DFT results

With PET-OMAD-S (machine-learned potential), we obtain for CsLuScCAs (#99) (superlattice with 2/2 periodicity) a ΔE$_{f}$ of -0.38 eV per atom.
Calculations on LiLaCdSb2 (Pmmm) with DFT (r2SCAN) yield a ΔE$_{f}$ of -0.71 eV per atom.
With PET-OMAD-S+D3(BJ) (machine-learned potential), we obtain for Tl2Ga2SSe3 (P3m1) a ΔE$_{f}$ of -0.31 eV per atom.
With optB88-vdW, we obtain for 2H-CuGaO2 (P63/mmc) (remark: doubtful: it includes the strain energy of another functional's geometry) a ΔE$_{f}$ of -1.54 eV per atom.